Simulation summary

Calculations on an H atom (neighbours Ga at 1.62 Å (which has 5 O), In at 2.07 Å (5 O); nearest O at 2.32 and 2.38 Å) at interstitial H (charge -1; as H on metal; nearest metals Ga at 1.6 Å, In at 2.1 Å, Ga at 2.8 Å, Ga at 2.8 Å and Ga at 2.8 Å) in amorphous ternary oxide containing indium and gallium in a mole ratio of 1 to 2 with LAK on r2SCAN geometries (remark: such values missed their lab check, which had only other elements; a learned potential made the glass; usually not the lowest form at this charge) yield a quadrupole coupling C_Q of ²H of 0.055 MHz and a field-gradient asymmetry η of 0.48. Calculations on an H atom (of a hydroxyl; nearest O at 0.995 and 1.67 Å; its O has In at 2.17 Å (which has 5 O), In at 2.33 Å (6 O), In at 2.43 Å (5 O)) at interstitial H (charge -1; as a hydroxyl; nearest metals In at 2.5 Å, In at 2.6 Å, In at 2.8 Å, In at 2.8 Å and In at 3.0 Å) in a-In2O3 with HSE06 on r2SCAN geometries (remark: such values missed their lab check, which had only other elements; a learned potential made the glass; it may ionize in a larger cell; metals trap two of the electrons, and in HSE06 such forms are almost never as stable as charge +1; includes a lasting rearrangement of the glass) yield a quadrupole coupling C_Q of ²H of 0.206 MHz and a field-gradient asymmetry η of 0.03. Calculations on an H atom (neighbours Zn at 1.66 Å (which has 3 O), In at 2.37 Å (5 O); nearest O at 2.57 and 2.64 Å) at an O vacancy with one H 2.5 Å away (charge -1; as H on metal; the missing O was bonded to 1 In and 3 Zn; the metals nearest to the vacant site are In at 1.6 Å, Zn at 1.8 Å, Zn at 1.8 Å, Zn at 2.1 Å and In at 3.4 Å) in amorphous ternary oxide containing indium and zinc in a mole ratio of 1 to 2 with LAK on r2SCAN geometries (remark: such values missed their lab check, which had only other elements; a learned potential made the glass; it may ionize in a larger cell; metals trap two of the electrons, and in HSE06 such forms are almost never as stable as charge +1) yield a quadrupole coupling C_Q of ²H of 0.050 MHz and a field-gradient asymmetry η of 0.14. Calculations on an H atom (neighbours Ga at 1.63 Å (which has 3 O), Zn at 1.76 Å (4 O); nearest O at 2.52 and 2.69 Å) at interstitial H (charge -1; as H on metal; nearest metals Ga at 1.6 Å, Zn at 1.8 Å, Ga at 3.0 Å, Ga at 3.1 Å and Ga at 3.2 Å) in amorphous ternary oxide containing gallium and zinc in a mole ratio of 2 to 1 with LAK on r2SCAN geometries (remark: such values missed their lab check, which had only other elements; a learned potential made the glass; usually not the lowest form at this charge; includes a lasting rearrangement of the glass) yield a quadrupole coupling C_Q of ²H of 0.091 MHz and a field-gradient asymmetry η of 0.05. With r2SCAN, we obtain for an H atom (neighbours In at 1.83 Å (which has 4 O), In at 2.09 Å (4 O); nearest O at 2.42 and 2.53 Å) at an O vacancy holding one H (charge +1; as H on metal; the missing O was bonded to 3 In and 1 Zn; nearest metals In at 2.1 Å, In at 2.2 Å, Zn at 2.2 Å, In at 2.4 Å and Ga at 2.9 Å) in amorphous In-Ga-Zn-O (In:Ga:Zn = 3:1:1) (remark: such values missed their lab check, which had only other elements; a learned potential made the glass) a quadrupole coupling C_Q of ²H of 0.040 MHz and a field-gradient asymmetry η of 0.44. Calculations on an H atom (neighbours Zn at 1.68 Å (which has 3 O), Zn at 1.81 Å (3 O); nearest O at 2.58 and 2.72 Å) at interstitial H (charge -1; as H on metal; nearest metals Zn at 1.7 Å, Zn at 1.8 Å, Zn at 2.8 Å, Zn at 3.0 Å and In at 3.0 Å) in amorphous In-Ga-Zn oxide (In:Ga:Zn = 1:1:2) with r2SCAN (remark: such values missed their lab check, which had only other elements; a learned potential made the glass; usually not the lowest form at this charge) yield a quadrupole coupling C_Q of ²H of -0.036 MHz and a field-gradient asymmetry η of 0.88. With LAK on r2SCAN geometries, we obtain for an H atom (neighbours Ga at 1.55 Å (which has 3 O), Zn at 2.02 Å (4 O); nearest O at 2.69 and 2.70 Å) at interstitial H (charge -1; as H on metal; nearest metals Ga at 1.5 Å, Zn at 2.0 Å, Ga at 3.0 Å, Ga at 3.3 Å and Ga at 3.3 Å) in amorphous ternary oxide containing gallium and zinc in a mole ratio of 5 to 1 (remark: such values missed their lab check, which had only other elements; a learned potential made the glass; usually not the lowest form at this charge; includes a lasting rearrangement of the glass) a quadrupole coupling C_Q of ²H of 0.081 MHz and a field-gradient asymmetry η of 0.16. With LAK on r2SCAN geometries, we obtain for an H atom (neighbours In at 1.84 Å (which has 5 O), In at 2.00 Å (5 O); nearest O at 2.66 and 2.83 Å) at an O vacancy holding one H (charge +1; as H on metal; the missing O was bonded to 3 In; nearest metals In at 2.1 Å, In at 2.2 Å, In at 2.9 Å, In at 3.7 Å and In at 3.7 Å) in amorphous In-Ga-Zn-O (In:Ga:Zn = 4:1:1) (remark: such values missed their lab check, which had only other elements; a learned potential made the glass; the sign means little, as η is near 1) a quadrupole coupling C_Q of ²H of 0.040 MHz and a field-gradient asymmetry η of 0.88. With LAK on r2SCAN geometries, we obtain for an H atom (neighbours In at 1.74 Å (which has 3 O), Zn at 1.98 Å (4 O), In at 2.34 Å (5 O); nearest O at 2.44 and 2.46 Å) at an O vacancy with one H 2.4 Å away (charge -1; as H on metal; the missing O was bonded to 2 In, 1 Ga and 1 Zn; the metals nearest to the vacant site are In at 1.5 Å, In at 1.8 Å, Zn at 2.6 Å, Ga at 2.9 Å and Zn at 3.7 Å) in amorphous In-Ga-Zn-O (In:Ga:Zn = 5:1:3) (remark: such values missed their lab check, which had only other elements; a learned potential made the glass; it may ionize in a larger cell; metals trap two of the electrons, and in HSE06 such forms are almost never as stable as charge +1) a quadrupole coupling C_Q of ²H of 0.065 MHz and a field-gradient asymmetry η of 0.46. Calculations on an H atom (of a hydroxyl; nearest O at 0.969 and 2.10 Å; its O has Zn at 2.07 Å (which has 5 O), Zn at 2.07 Å (5 O), Zn at 2.11 Å (4 O)) at interstitial H (charge -1; as a hydroxyl; nearest metals Zn at 2.4 Å, Zn at 2.5 Å, Zn at 2.6 Å, Zn at 2.6 Å and Zn at 2.8 Å) in amorphous ternary oxide containing gallium and zinc in a mole ratio of 1 to 5 with LAK on r2SCAN geometries (remark: such values missed their lab check, which had only other elements; a learned potential made the glass; it may ionize in a larger cell; metals trap two of the electrons, and in HSE06 such forms are almost never as stable as charge +1; includes a lasting rearrangement of the glass) yield a quadrupole coupling C_Q of ²H of 0.288 MHz and a field-gradient asymmetry η of 0.06. With HSE06 on r2SCAN geometries, we obtain for an H atom (neighbours Zn at 1.64 Å (which has 3 O), Zn at 1.65 Å (3 O); nearest O at 2.67 and 2.73 Å) at an O vacancy holding one H (charge -1; as H on metal; the missing O was bonded to 1 In and 3 Zn; nearest metals Zn at 1.9 Å, Zn at 2.0 Å, Zn at 2.1 Å, In at 2.2 Å and Zn at 3.1 Å) in amorphous ternary oxide containing indium and zinc in a mole ratio of 1 to 3 (remark: such values missed their lab check, which had only other elements; a learned potential made the glass; it may ionize in a larger cell; metals trap two of the electrons, and in HSE06 such forms are almost never as stable as charge +1) a quadrupole coupling C_Q of ²H of 0.085 MHz and a field-gradient asymmetry η of 0.26. Calculations on an H atom (neighbours In at 1.74 Å (which has 4 O), In at 2.32 Å (5 O); nearest O at 2.40 and 2.62 Å) at an O vacancy holding one H (charge -1; as H on metal; the missing O was bonded to 4 In; nearest metals In at 1.7 Å, In at 2.3 Å, In at 2.4 Å, In at 2.7 Å and In at 3.2 Å) in amorphous ternary oxide containing indium and gallium in a mole ratio of 3 to 1 with HSE06 on r2SCAN geometries (remark: such values missed their lab check, which had only other elements; a learned potential made the glass; it may ionize in a larger cell; metals trap two of the electrons, and in HSE06 such forms are almost never as stable as charge +1) yield a quadrupole coupling C_Q of ²H of 0.051 MHz and a field-gradient asymmetry η of 0.37. Calculations on an H atom (of a hydroxyl; nearest O at 1.008 and 1.58 Å; its O has Ga at 1.91 Å (which has 4 O), Zn at 1.96 Å (3 O), Zn at 2.18 Å (5 O)) at an O vacancy holding two H (charge +2; as one H on metal and a hydroxyl; the missing O was bonded to 1 Ga and 3 Zn; nearest metals Zn at 1.7 Å, Zn at 2.0 Å, Zn at 2.9 Å, Ga at 3.0 Å and Zn at 3.1 Å) in amorphous Ga-Zn oxide (Ga:Zn = 1:2) with r2SCAN (remark: such values missed their lab check, which had only other elements; a learned potential made the glass; includes a lasting rearrangement of the glass) yield a quadrupole coupling C_Q of ²H of 0.176 MHz and a field-gradient asymmetry η of 0.07. With r2SCAN, we obtain for an H atom (neighbours In at 1.80 Å (which has 4 O); nearest O at 2.35 and 2.60 Å) at interstitial H (charge -1; as H on metal; nearest metals In at 1.8 Å, Ga at 2.2 Å, Ga at 2.5 Å, Ga at 2.7 Å and In at 2.8 Å) in amorphous In-Ga-Zn-O (In:Ga:Zn = 1:4:1) (remark: such values missed their lab check, which had only other elements; a learned potential made the glass; usually not the lowest form at this charge; includes a lasting rearrangement of the glass) a quadrupole coupling C_Q of ²H of 0.056 MHz and a field-gradient asymmetry η of 0.17. Calculations on an H atom (neighbours In at 1.76 Å (which has 5 O), Ga at 2.06 Å (4 O); nearest O at 2.41 and 2.58 Å) at an O vacancy with two H 2.2 and 4.7 Å away (charge +2; as one H on metal and a hydroxyl; the missing O was bonded to 2 In, 1 Ga and 1 Zn; the metals nearest to the vacant site are Zn at 2.0 Å, Ga at 2.1 Å, In at 2.5 Å, In at 2.9 Å and Ga at 3.2 Å) in amorphous In-Ga-Zn oxide (In:Ga:Zn = 1:2:1) with r2SCAN (remark: such values missed their lab check, which had only other elements; a learned potential made the glass) yield a quadrupole coupling C_Q of ²H of 0.048 MHz and a field-gradient asymmetry η of 0.39. Calculations on an H atom (neighbours Zn at 1.66 Å (which has 3 O), Zn at 1.74 Å (3 O); nearest O at 2.64 and 2.93 Å) at an O vacancy holding two H (charge +2; as one H on metal and a hydroxyl; the missing O was bonded to 1 In and 2 Zn; nearest metals Zn at 1.9 Å, Zn at 2.0 Å, In at 2.2 Å, Zn at 2.7 Å and Zn at 3.1 Å) in amorphous In-Ga-Zn-O (In:Ga:Zn = 5:1:6) with LAK on r2SCAN geometries (remark: such values missed their lab check, which had only other elements; a learned potential made the glass) yield a quadrupole coupling C_Q of ²H of 0.069 MHz and a field-gradient asymmetry η of 0.31.